DFT results

Crystal & Case & Method & Remark & Mean cation–O bond length for 2-coordinate O on the lower-vacuum-level side [Å] & ⟨q_Bader⟩ of O bound to 2 cations at the lower-E_vac surface [e] & Mean cation–O bond length for 4-coordinate O on the lower-vacuum-level side [Å] & ⟨q_Bader⟩ of O bound to 4 cations at the lower-E_vac surface [e] & Average cation–OH bond length for OH coordinated to 2 cations on the lower-vacuum-level face [Å] & Average partial charge (Bader) on OH attached to 2 cations on the face where the vacuum level is lower [e] \\
\hline
free-standing (001) slab of tetragonal (P42/nmc) Hf₀.₅Zr₀.₅O₂ with 2 cation layers & indices based on a 3.6 × 3.6 × 5.2 Å unit cell, layered Hf/Zr ordering, 2 adsorbed H₂O per face, 26 Å² surface cell & r²SCAN+rVV10 & not checked against measurements; it may have no barrier to the lower form; sensitive to the arrangement of H; only metastable & 2.06 & -1.29 & 2.20 & -1.33 & 2.25 & -0.70 \\